Simulation summary

| Compound | Case | Functional | Remark | Oxygen-17 quadrupolar coupling C_Q [MHz] |
|---|---|---|---|---|
| low-density non-crystalline InGaZnO₄ (mass density 4.75 g/cm³) | O atom (bonded to 2 In, 1 Ga and 1 Zn; 2.87 Å from the defect) at an O vacancy holding one H (charge -1; as H on metal; the missing O was bonded to 2 In, 1 Ga and 1 Zn; nearest metals Zn at 2.1 Å, Ga at 2.2 Å, In at 2.6 Å, Ga at 3.2 Å and In at 3.2 Å) | LAK on r2SCAN geometries | such values missed their lab check; a learned potential made the glass; it may ionize in a larger cell; metals trap two of the electrons, and in HSE06 such forms are almost never as stable as charge +1; includes a lasting rearrangement of the glass | 2.63 |